Computed values

r²SCAN gives Li2EuSiTe4 (space group I-42m, No. 121) a bulk modulus K of 29 GPa. r²SCAN+rVV10 predicts that CuGa3As2Te2 (space group C2) has a volumetric mass density of 5.68 g/cm³, an E_hull (compound itself excluded from the hull) of 41 meV atom⁻¹ and a cohesive energy of 3.37 eV per atom. r²SCAN predicts that La7Ta3W4O30(001) (space group P-1, No. 2) has a VBM depth below vacuum of 7.18 eV. r²SCAN+rVV10 gives K2ZnTe2 (space group Ibam, No. 72) a modulus of rigidity of 9 GPa and a modulus of elasticity in tension of 24 GPa. HSE06 predicts that CaTiO3 (space group R-3, No. 148) has a magnetic moment of 0.00 Bohr magnetons per atom. r²SCAN predicts that BaTi2Nb2O6 (space group P4/mmm) has a volume of 12.6 A^3/atom. r²SCAN+rVV10 predicts that CdAlSbTe (space group Pmn2_1, No. 31) (temperature: 300) has a κ_L,c(300 K) from DFT (r2SCAN) + phonon BTE of 5.15 W m-1 K-1. r²SCAN+rVV10, from the Fermi surface predicts that Ge2Se3 (space group R-3m) has a mean plasma frequency of 3.78 eV.